Computed values

O_i near the SiO2/Si3N4 interface, host a-Si3N4, depth from interface 2: 1.4 Å, bonded neighbors: 2 Si at q = +2, 2 Si at q = -2
functional: TASK
remark: one site in one model; a metastable level in HSE06; the glass itself may hold the carrier; its depth differs with its charge; the same calculation in HSE06 missed its lab check
transition level above valence band of amorphous Si3N4 (0/-1): 0.74 eV
transition level above valence band of amorphous Si3N4 (-1/-2): 0.09 eV